Computed values

## [Ta(HPO4)(OH)4(H2O)]⁻ dissolved in water, octahedral, singlet, ligand bound by 1 phosphoryl O, protonated at phosphoryl O; ligand, in any protonation state: phosphate
B3LYP-D4/C-PCM with 12 explicit outer waters results
d_av(Ta–O_phosphoryl): 2.032 Å
mean Ta–O(hydroxido) bond length: 1.953 Å
mean Ta–O(aqua) distance: 2.307 Å
number of H-bonds donated to outer-shell waters: 4
no. of H-bonds accepted from outer H₂O: 8